Co5Al6 (C2/m), Pt substituting for Co (14-fold site), 1 in 15
functional: PBEsol
N(E) within ~0.4 eV of E_F: 0.451 states/eV per atom

cubic antiperovskite PdCu₃N, N-site P, substitution level 1/7
functional: HSE12s
remark: doubtful: the k-points may have missed a band edge, or a crossing of bands
N(E) within ~0.4 eV of E_F: 0.056 states/eV per atom

Fe4Ir3Ni (C2/m), Co substituting for Ir (next to 8 Fe and 4 Ni), 1 in 12
functional: HSE12s
remark: not the ground state
N(E) within ~0.4 eV of E_F: 0.379 states/eV per atom
degree of spin polarisation around E_F: -32.45 %
M_tot per cell: 67.43 μB
largest single-site spin moment (m_max): 3.586 μB

LaTi₂FeO₆ (R3, rhombohedral)
functional: BEEF-vdW
N(E) within ~0.4 eV of E_F: 0.496 states/eV per atom
degree of spin polarisation around E_F: -76.39 %
largest single-site spin moment (m_max): 3.409 μB

Co2AgAl (P-6m2)
functional: r2SCAN
N(E) within ~0.4 eV of E_F: 0.581 states/eV per atom
degree of spin polarisation around E_F: -38.66 %

In₂AlSb₃ (Pmmn, orthorhombic)
functional: HSE06
N(E) within ~0.4 eV of E_F: 0.266 states/eV per atom

Y₂ZnAl (Amm2, orthorhombic), Zn-site Cd, substitution level 1/6
functional: HSE12s
N(E) within ~0.4 eV of E_F: 0.758 states/eV per atom

LaMo₁₁Ir₄ (P1, triclinic), dopants on mutually distant sites
functional: PBEsol
remark: doubtful: the cells may differ in a second way, such as a distortion that only some of them made, so their differences needn't come from the stated change
N(E) within ~0.4 eV of E_F: 1.013 states/eV per atom
pair interaction energy (negative = attractive): -0.623 eV

Ba₆Mg₂In (Fmmm, orthorhombic)
functional: r2SCAN
N(E) within ~0.4 eV of E_F: 0.997 states/eV per atom

TiPtTe4 (P-3m1), Bi substituting for Te (next to 3 Ti), 1 in 16
functional: r2SCAN+D3(BJ)
remark: doubtful
N(E) within ~0.4 eV of E_F: 0.359 states/eV per atom

MnCoSi₂ (P4/mmm, tetragonal), neutral Co-on-Mn antisite, calculated in a cell of 32 atoms
functional: rSCAN
N(E) within ~0.4 eV of E_F: 0.372 states/eV per atom

ScTiIrCo (F-43m, cubic), Ti-site Nb, substitution level 1/8
functional: r2SCAN
N(E) within ~0.4 eV of E_F: 0.436 states/eV per atom
degree of spin polarisation around E_F: 58.08 %
M_tot per cell: 8.966 μB
largest single-site spin moment (m_max): 1.549 μB

Pd₂B (Pnnm, orthorhombic), Pd-site Ga, substitution level 1/16
functional: PBEsol
N(E) within ~0.4 eV of E_F: 0.243 states/eV per atom

Fe₂Pt₃Al (Cmmm, orthorhombic), neutral Al vacancy, calculated in a cell of 36 atoms
functional: PBEsol
N(E) within ~0.4 eV of E_F: 0.699 states/eV per atom
degree of spin polarisation around E_F: -51.26 %
M_tot per cell: 40.01 μB
largest single-site spin moment (m_max): 3.033 μB

C14 TaV₂
functional: r2SCAN
N(E) within ~0.4 eV of E_F: 0.983 states/eV per atom

TiNbGaAl (Pmmm, orthorhombic), Ga-site Ge, substitution level 1/8
functional: PBEsol
N(E) within ~0.4 eV of E_F: 0.548 states/eV per atom